Simulation summary

compound & method & remark & result \\
\hline
Al/Au(100) (single adatom) & transition-state theory on r2SCAN+rVV10 & this method missed its lab check on barriers & rate per path of hopping in the easiest direction (25 °C) 0.013 s⁻¹; rate per path of hopping in the easiest direction (100 °C) 12 s⁻¹; rate per path of hopping in the easiest direction (250 °C) 28000 s⁻¹; rate per path of hopping in the easiest direction (400 °C) 2.1e+06 s⁻¹ \\
N/Ta(100) (single adatom) & transition-state theory on RPBE with r2SCAN+rVV10's prefactor & the same calculation in r2SCAN+rVV10 missed its lab check on barriers & rate per path of hopping in the easiest direction (25 °C) 4.5e-10 s⁻¹; rate per path of hopping in the easiest direction (100 °C) 1.4e-05 s⁻¹; rate per path of hopping in the easiest direction (250 °C) 1.8 s⁻¹; rate per path of hopping in the easiest direction (400 °C) 1200 s⁻¹ \\
single Co atom adsorbed on Ru(0001) at a biaxial strain of −1.5% & transition-state theory on r2SCAN+rVV10 & not checked against measurements & rate per path of hopping in the easiest direction (25 °C) 4.1e+09 s⁻¹; rate per path of hopping in the easiest direction (100 °C) 1.5e+10 s⁻¹; rate per path of hopping in the easiest direction (250 °C) 6.4e+10 s⁻¹ \\
single Na atom adsorbed on Si(111) with a monolayer of H (one atop each top-layer Si atom) & transition-state theory on r2SCAN+rVV10 & this method missed its lab check on barriers; may depend on the cell and k-mesh; only a scale, as the barrier is under 3 kT & rate per path of hopping in the easiest direction (400 °C) 1.5e+11 s⁻¹ \\